DFT results

compound; space group; system; theory; near-Fermi-level density of states (DOS, window half-width ≈ 0.4 eV) [states/eV per atom]
Ta2IrB2; P4/mbm; neutral Ir vacancy defect, 30-atom cell; r2SCAN; 0.420